Within DD-PBE0 on HSE06 geometries, Zn on Ga's site next to Zr on Ga's site in beta-Ga2O3 (C2/m) (charge +1, spin 1/2, on the Ga site with 4 O at a mean 1.84 Å and the Ga site with 6 O at a mean 2.00 Å, about C1 symmetry, nucleus: Ga with 4 O at 1.81 to 1.90 Å, 1.9 Å from the atom with the most spin) is found to have a quadrupole coupling eQVzz/h of ⁶⁹Ga of 30.2 MHz and a net spin on the atom (in its Voronoi cell) of -0.005 electrons.
Fe on Ga's site next to Ge on Ga's site in wurtzite GaN (P63mc) (charge 0, spin 2, about C1 symmetry, nucleus: Ga with 4 N at 1.92 to 1.96 Å, 3.15 Å from the atom with the most spin, the lower in isotropic coupling's size of 2 such) was studied in HSE06, where its quadrupole coupling eQVzz/h of ⁶⁹Ga equals -9.13 MHz, its field-gradient asymmetry η equals 0.29, its net spin on the atom (in its Voronoi cell) equals 0.008 electrons, its net s spin on the atom (in its PAW sphere) equals 0.002 electrons, its net p spin on the atom (in its PAW sphere) equals 0.003 electrons and its net d spin on the atom (in its PAW sphere) equals 0.003 electrons.